Ba2NbMoO6 (Fm-3m) (at 5 GPa) was studied in GGA-PBEsol (remark: not the ground state), where its density of electronic states g(E) within roughly 0.2 eV on either side of the Fermi level equals 0.357 states/eV per atom, its electron spin polarization in an energy window around EF equals 12.07 % and its highest spin moment of any atom equals 0.149 μB.
TiCoNi₂ (P4/mmm) was studied in mBEEF, where its net magnetization equals 0.21 μB/atom.
Ti₃Fe₂Pt (P4/mmm) was studied in r2SCAN meta-GGA, where its formation energy equals -0.44 eV per atom.
Ti4Co2LiIn4 (P2/m) was studied in SevenNet-l3i5 (machine-learned potential), where its Voigt–Reuss–Hill shear modulus equals 26.52 GPa, its polycrystalline Young's modulus (Hill) equals 71.79 GPa, its Poisson's ratio (Voigt–Reuss–Hill average) equals 0.353, its longitudinal sound velocity vl (polycrystalline) equals 4.240 km/s, its polycrystalline shear wave velocity equals 2.019 km/s and its Debye temperature from elastic wave velocities equals 258.0 K.
LiGaO₂ (P6₃/mmc) was studied in MACE-MPA-0 (machine-learned potential), where its minimum optical phonon frequency ω_min at the Γ point (imaginary modes negative) equals -196.0 cm-1.
Within HSE06 hybrid DFT, Co₃PtNi₂ (P2/m) (under uniaxial strain of +0.75% in the [010] direction) is found to have a computed energy gap of 0.00 eV.
TbPtSb (F-43m) was studied in GGA-PBEsol, where its average volume per atom equals 23.3 A^3/atom.
CaRhAs (P2₁3) (at a pressure of 4 GPa) was studied in GGA-PBEsol, where its computed energy gap equals 0.00 eV.